Simulation summary

* ZrSnO4 (C2/c), (110) surface, 9.2 Å film: PBEsol ionization potential 6.12 eV
* MnTeMoO6, neutral manganese monovacancy in a sheet, periodic cell with 36 atoms: PBEsol ionization potential 5.92 eV
* HgTlCl, thin film exposing the (100) face, ~9 Å thick, indexed on the ordered crystal's axes, outermost Cl replaced by Br: r2SCAN ionization potential 5.51 eV
* orthorhombic WSTe (Pmma), nanosheet, 2 monolayers: rVV10 ionization potential 4.96 eV